Simulation summary

orthorhombic Ti₃Pt₃GeSi₂ (Imm2), neutral Ge-site vacancy (VGe), 36-atom simulation cell, with respect to the elemental phases by SevenNet-l3i5 (machine-learned potential) → formation enthalpy 2.0 eV
Hf₂RhZn, (110) slab, ca. 9 Å thick by optB88-vdW → density of states N(E) averaged over approximately EF ± 0.2 eV 0.791 states/eV per atom
hexagonal ScCoGe (P-62m) by MACE-MPA-0 (machine-learned potential) → bulk modulus B 128 GPa
monoclinic Fe₅Co₄Ge (1 0 0) (C2/m), slab thickness = 23.0 Å by DFT (PBEsol) → density of states N(E) averaged over approximately EF ± 0.2 eV 0.681 states/eV per atom, spin polarization near the Fermi level -33.80 %, maximum site-projected spin moment 2.917 Bohr magnetons
monoclinic NiCu₂AgAl (Pm) by EAM (force field) → transverse elastic wave velocity in the polycrystal 2.008 km s⁻¹, θD from elastic constants 280.0 K
platinum(IV) selenide, Cl substitutional on Se (ClSe) in a sheet, 12.5% Cl substitution by TPSS (remark: doubtful) → work function φ 4.7 eV
RbLiPdF6 (P312), (11-20) surface, 10.5 Å film by BEEF-vdW → electron affinity (EA) 7.3 eV
tetragonal AuIn₈ (1 0 1) (I4/mmm), slab thickness = 8.2 Å by DFT-LDA (remark: doubtful: it includes the strain energy of another functional's geometry) → E_surf 0.5 J/m^2
orthorhombic Rb₃AuSn₄ (0 0 1) (Pmmn), slab thickness = 13.1 Å by DFT (PBEsol) → electron affinity (EA) 3.0 eV
HfCrFeAl (F-43m), neutral Al-on-Hf antisite, 32-atom cell by r2SCAN meta-GGA (remark: doubtful) → average outward movement of the atoms coordinating the defect site -0.067 Å, max. displacement of host atoms 0.101 Å
rhombohedral Ag₇Cu₂ (0001) (R-3), slab thickness = 13.6 Å by vdW-DF2 (remark: doubtful: it includes the strain energy of another functional's geometry) → E_surf 0.6 J/m^2
tetragonal ordered HgSe₀.₅Te₀.₅ (P-4m2), Br substitutional on Se (BrSe), site fraction 1/8 by SG4 → computed energy separation between the highest filled and lowest empty states 0.000 eV